r²SCAN+D3(BJ) run on NbWMo2C2 (P21, no. 4), (001) surface, t_film = 18.2 Å (remark: doubtful: it includes the strain energy of another functional's geometry) finished: specific surface energy = 3.77 J/m²
AM05 run on Na2LiPSe4 (I-4, no. 82), (100) surface, t_film = 3.6 Å (remark: doubtful: it includes the strain energy of another functional's geometry) finished: specific surface energy = 0.27 J/m²